{"formula": "SiCl3I adsorbed on Si-terminated Mo5Si3(110)", "xc": "rev-vdW-DF2", "d_min(I–Mo), adsorbate I to surface Mo [angstrom]": 2.83, "longest Cl–Si bond in the adsorbed species [angstrom]": 2.05, "Si–I bond length in the adsorbate [angstrom]": 2.62}